Computed values

Within HSE06, Se on Si's site next to interstitial Ni in diamond cubic Si (Fd-3m) (charge +1, spin 1/2, about Cs symmetry, nucleus: Si with 1 Ni at 2.31 Å, 3 Si at 2.34 to 2.36 Å and 1 Se at 2.68 Å, 4.21 Å from the atom with the most spin, mean of 2 alike) (remark: probably depends on the cell's size) is found to have a net spin within the atom's Voronoi cell of 0.086 electrons, an integrated s spin density inside the atomic PAW sphere of 0.002 electrons and an integrated p spin density inside the atomic PAW sphere of 0.032 electrons. Within r2SCAN, an O atom (bonded to 2 Ga and 1 Zn; 2.76 Å from the defect) at an O vacancy (charge +2; the missing O was bonded to 1 Ga and 3 Zn; nearest metals Ga at 1.8 Å, Zn at 2.2 Å, Zn at 2.3 Å, Zn at 2.3 Å and Zn at 3.1 Å) in amorphous Ga-Zn oxide (Ga:Zn = 1:2) (remark: not checked against measurements; a learned potential made the glass; without the cell's charged background, about 0.2 eV higher per unit of positive charge; with the core hole its sign may differ) is found to have an initial-state O 1s core-level shift (CLS) from the mean O binding energy in the defect-free film of 0.47 eV and an initial-state oxygen 1s core-electron binding energy minus that of the same atom without the defect of 0.29 eV. the reaction SiH3N(CH3)2* → N(CH3)2* + SiH3* on Si-terminated IrSi(011) (axes b < a < c) precovered with 19.1 Ir per nm² (1.57 nm² cell) was studied in RPBE//rev-vdW-DF2 (remark: it may split as it lands; only an estimate, as no saddle converged; a reactant or product has no intact minimum; further bonds break past the saddle), where its activation barrier relative to the adsorbed reactant equals 0.28 eV. An O vacancy with one H 3.7 Å away (charge 0; as H on metal; the missing O was bonded to 2 In and 1 Ga; the metals nearest to the vacant site are In at 2.0 Å, Zn at 2.2 Å, Zn at 2.6 Å, Zn at 2.7 Å and Ga at 2.9 Å) in amorphous InGaZnO4 (cooled at 270 K/ps) was studied in HSE06 (remark: not checked against measurements; a learned potential made the glass; it may ionize in a larger cell), where its relative energy referenced to the average of the two adjacent charge states (if positive, not stable at any Fermi level) equals -0.04 eV.